- C in Fd3̄m, substitutional B dopant paired with a substitutional Al dopant, charge -1, spin 1/2, about C3v symmetry, nucleus: C with 4 C at 1.53 to 1.55 Å, 2.57 Å from the atom with the most spin, mean of 6 alike: HSE06 isotropic ¹³C hyperfine coupling a 3.76 MHz, axial ¹³C hyperfine coupling b (A∥ = a + 2b) 1.01 MHz, net spin on the atom (in its Voronoi cell) 0.005 electrons, net s spin on the atom (in its PAW sphere) 0.001 electrons, net p spin on the atom (in its PAW sphere) 0.004 electrons
- 4H-SiC, Cl-on-C substitution paired with an As-on-Si substitution, 4H polytype, charge -1, spin 1/2, on the hexagonal site of C and the hexagonal site of Si, about C1 symmetry, nucleus: C with 4 Si at 1.88 to 1.89 Å, 4.42 Å from the atom with the most spin: r2SCAN on HSE06 geometries (remark: in a test radical the isotropic part was over 25% off the all-electron value) isotropic ¹³C hyperfine coupling a 25.3 MHz, axial ¹³C hyperfine coupling b (A∥ = a + 2b) 1.23 MHz